Calculated properties

formula & symmetry & system & functional & remark & ΔE_f [eV] \\
\hline
cubic Au1 Sb1 Sr2 & Fm-3m, cubic & v_Au^{0}, 32-site supercell, all Δμ = 0 relative to the elemental phases & HSE06 hybrid DFT & doubtful: it includes the strain energy of another functional's geometry & 0.8 \\